Calculations on Pb3GeS2SeTe (I4mm) with SCAN+rVV10 yield an average electron effective mass of 2.19 m_e.

With MS1, we obtain for Mg4In3Ga (P4/mmm) a ΔE_f of -0.2 eV/atom.